Computed values

Crystal & Case & Theory & Remark & Average effective coordination number (ECN) of tantalum atoms & Average Ta bond length [Å] & Average Bader charge on the tantalum atoms [e] & Mean number of cations bound to N & Average N bond length [Å] & Average Bader charge on the nitrogen atoms [e] \\
\hline
slab model of the tetragonal HfO$_2$ (101) surface (P42/nmc, free-standing, 6 cation layers) & indexed on a 3.6 × 3.6 × 5.2 Å cell, bare, doped with 1 Ta for Hf and 1 N for O per 45 Å² cell, dopants in the middle layers & r²SCAN+rVV10 & not checked against measurements; the doped film is only metastable & 4.5 & 1.967 & 2.84 & 4 & 2.160 & -1.60 \\